Calculated properties

Formula, Symmetry, Theory, Result, measured
Ba3SrPt3 intermetallic, #148, r2SCAN, calculated E_g (with SOC) 0.00 eV, -
C34H26, #2, r²SCAN+rVV10, m_e* (DOS) 4.6 m0; effective conduction band density of states (300 K) 2.5e+20 per cm³; gap to the next-higher conduction band 0.81 eV; effective hole mass 1.1 m0; valence-band density-of-states effective mass 2.4 m0; N_v at 300 K 9.3e+19 per cm³, -
Rb3CrO8, #121, HSE06, calculated bandgap 3.95 eV, -
Ru2AlGe, P4/mmm, r2SCAN, wavelength of the reflectance dip 740 nm; reflectance at the dip minimum 22 %, -
Au2Bi intermetallic, #139, r2SCAN, reflectivity at 450 nm 70 %; reflectivity at 550 nm 78 %; reflectivity at 633 nm 74 %; reflectivity at 650 nm 72 %, -
Ti4TaIn intermetallic, #12, r2SCAN, atomic volume 17.9 Å^3/atom, -
Ti3MgLa2Ca2O12, #14, r2SCAN, energy offset between the first and second valence bands 0.00 eV, -
Zr3Cu3Al2 intermetallic, #193, r2SCAN, small-sphere absorption in water over the 400–700 nm range 14 μm²/μm³; small-sphere absorption in water over the 700–1350 nm range 3.8 μm²/μm³, -
CoNiPt2 intermetallic, #65, r2SCAN, Co–Pt nearest-neighbor distance 2.64 Å; Ni–Pt nearest-neighbor distance 2.64 Å, -
copper magnesium indium telluride (CuMgIn2Te4), #121, r²SCAN+rVV10, enthalpy of formation -0.41 eV atom⁻¹, -
AgAuZn2 intermetallic, #123, r2SCAN, Ag–Zn nearest-neighbor distance 2.73 Å; Au–Zn nearest-neighbor distance 2.73 Å, -
Yb3Pt2Ga9 intermetallic, #71, r2SCAN, bulk modulus B 91 GPa, -
C8H5Cl2NO, P21/c, r²SCAN+rVV10, m_e* (DOS) 1.9 m0; effective conduction band density of states (300 K) 6.4e+19 per cm³; gap to the next-higher conduction band 0.16 eV; effective hole mass 2.8 m0; valence-band density-of-states effective mass 3.5 m0; N_v at 300 K 1.7e+20 per cm³, -
krauskopfite (BaSi2O4(OH)2·2H2O), -, r2SCAN, number of 2p electrons per oxygen atom in filled states 5.1; band center ε_2p − E_VBM of occupied O states -2.60 eV, -
Na2AgBi intermetallic, #63, r²SCAN+rVV10, energy above the hull (EAH) 10 meV per atom; E_coh per atom 2.33 eV atom⁻¹; ρ_calc 5.62 g/cc; formation energy per atom including spin-orbit coupling -0.322 eV atom⁻¹, -
LiSrAlF6, P21/c, r2SCAN, rigidity modulus 22.9 GPa; Young's modulus of elasticity 59.0 GPa; Poisson's ratio ν 0.29; ρ_calc 3.65 g/cc; bulk modulus 38.5 GPa; elastic anisotropy index Aᵁ 2.3, "LiSrAlF6 (trigonal, P-31c): Young's modulus 109 GPa (300 K), density 3.45 g/cm³ (300 K)"